Formula  Space group  System  Method  Remark  Result  lab value
orthorhombic GeSi5C2  Pmm2, #25  uniaxial strain ∥ [100]: +2.4%  GFN1-xTB (tight binding)  -  lowest zone-center optical phonon frequency (negative if imaginary) 102.9 cm⁻¹  -
rhombohedral SnPbO3  R3, #146  -  r²SCAN  doubtful: the cell and its end members may not have kept one structure  energy of mixing ΔE_mix (reference states: Pb2O3 and Sn2O3, both in space group R-3) 1.424 meV per atom  -
tetragonal Ga4BAs5  I-4m2, #119  ε = +2% along [100], all other strain components zero  revPBE0  -  calculated energy band gap 1.7 eV  -
tetragonal Zr4NiGa  I422, #97  -  MACE-MPA-0 (machine-learned potential)  -  E_f -0.4 eV atom⁻¹  -
Mg3IrAu2  P4/mmm  -  GGA-PBEsol  -  E_f -0.5 eV atom⁻¹  -
orthorhombic Sc4Se3SCl4  Fmm2, #42  -  r2SCAN+D3(BJ)  doubtful  directionally averaged hole effective mass (harmonic mean) 0.610 m_0  -
hexagonal Zr3AgAl3Si2  P-62m, #189  -  vdW-DF3-opt1  -  DOS near EF (about ±0.2 eV) 0.648 states/eV per atom  -
hexagonal Zr6PtBiSb  P-6, #174  -  DFT-LDA  -  DOS near EF (about ±0.4 eV) 0.786 states/eV per atom  -
monoclinic Zn5Se3STe  Cm, #8  biaxially strained by -1% in the (001) plane  r²SCAN  -  lattice parameter a 20.74 Å; lattice parameter b 3.994 Å; lattice parameter c 5.747 Å; ρ_calc 5.241 g/cm3; avg. NN distance rNN 2.419 Å; shortest S nearest-neighbour distance 2.338 Å  -
monoclinic RbC2N2Br  C2/m, #12  biaxially strained by -2.25% in the (001) plane  GGA-PBEsol  -  lattice parameter a 7.725 Å; lattice parameter b 4.527 Å; lattice parameter c 9.663 Å; ρ_calc 2.182 g/cm3; avg. NN distance rNN 1.626 Å; shortest Br nearest-neighbour distance 2.096 Å  -
tetragonal Co2Ni2GePb  P4mm, #99  -  GGA-PBEsol  -  lowest zone-center optical phonon frequency (negative if imaginary) 51.80 cm⁻¹  -
orthorhombic AgInS2  Pmn2_1, #31  -  HISS  doubtful  calculated energy band gap 0.7 eV  AgInS2 (chalcopyrite, I-42d): band gap 1.87 eV (300 K)